Simulation summary

PBEsol predicts that the (010) facet of BaSr2FeO5 (barium strontium iron oxide) in Immm, #71 (film thickness 8.8 Å) (remark: doubtful) has a workfunction of 3.46 eV.

r²SCAN predicts that the (110) surface of MgSc4Ag5 in P4/mmm (9.4 Å film) has a workfunction of 3.67 eV.

vdW-DF3-opt2 gives a (100) film of Hf2Si (about 10 Å thick, with Ti for the outermost Hf) a workfunction of 3.44 eV.

PBEsol predicts that the (110) surface of Co2Hf3Si4 in C2/m (10.7 Å film) has a workfunction of 3.92 eV.

r²SCAN gives intermetallic CaRhSn2(001) in Cmcm, #63 (film thickness 14.9 Å) a workfunction of 4.11 eV.

r²SCAN predicts that a (001)-oriented film of intermetallic NiAu (roughly 14 Å in thickness, outermost Au sites occupied by Pd) has a workfunction of 4.71 eV.

r²SCAN gives intermetallic Ti4CrGa3(100) in I4/mmm, #139 (film thickness 4.3 Å) a workfunction of 4.22 eV.

HSE06 predicts that the (100) facet of CaRh2GaSi (calcium rhodium gallium silicide) in P4/nmm, #129 (film thickness 8.2 Å) has a workfunction of 3.86 eV.

HSE06 predicts that a (110)-oriented film of intermetallic ScAuAgGa (roughly 9 Å in thickness, outermost Ag sites occupied by Zn) has a workfunction of 3.98 eV.

LDA gives Br substituting for Se in a sheet of Mo2S2SeTe (1 in every 6 substituted) (remark: doubtful) a workfunction of 3.85 eV.

r2SCAN+SOC gives intermetallic RhPt3(100) in I4/mmm, #139 (film thickness 9.7 Å) a workfunction of 5.54 eV.

r2SCAN+SOC predicts that the (110) surface of CsCl-type LaTl in Pm-3m (13.9 Å film) has a workfunction of 3.13 eV.

PBEsol predicts that intermetallic Sc2HfIn3(110) in P4/mmm, #123 (film thickness 8.9 Å) has a workfunction of 3.81 eV.

LDA predicts that the (100) facet of Mg2B (magnesium boride) in C2/m, #12 (film thickness 10.8 Å) has a workfunction of 3.20 eV.

r²SCAN gives the (001) surface of TaNi in P4/nmm (5.8 Å film) a workfunction of 4.57 eV.

HISS predicts that the (110) surface of La4As2TeS in Imma (12.2 Å film) has a workfunction of 2.63 eV.

HISS predicts that intermetallic Ni3ZnAl2(110) in P4/mmm, #123 (film thickness 4.1 Å) (remark: doubtful) has a workfunction of 4.65 eV.

TASK predicts that intermetallic Co2ZnAl3(101) in P4/mmm, #123 (film thickness 10.9 Å) (remark: doubtful) has a workfunction of 3.86 eV.

r²SCAN gives intermetallic ScHfIr2(110) in P4/mmm, #123 (film thickness 8.8 Å) a workfunction of 4.28 eV.

optPBE-vdW gives intermetallic Zr4Zn3Al(110) in P4/mmm, #123 (film thickness 8.6 Å) a workfunction of 3.96 eV.

HSE06 predicts that the (110) surface of Nb3Rh in Fm-3m (4.5 Å film) has a workfunction of 4.32 eV.

r2SCAN+rVV10 gives intermetallic Co2Pd2Ni3(110) in Imm2, #44 (film thickness 10.4 Å) a workfunction of 4.92 eV.

optPBE-vdW predicts that intermetallic Ta2Ni3(110) in P4/nmm, #129 (film thickness 6.6 Å) has a workfunction of 4.75 eV.

HSE12+SOC predicts that the (11-20) surface of Ni2AuSn2 in P3m1 (8.5 Å film) has a workfunction of 4.68 eV.